Calculated properties

We ran r2SCAN+U on Li3Cr3TiO8 (space group R-3m) and found that its distance to the next valence band of its spin is 0.18 eV.

When Na2UI6 (space group R-3) is calculated with r2SCAN+rVV10, the distance to the next valence band of its spin is 0.00 eV.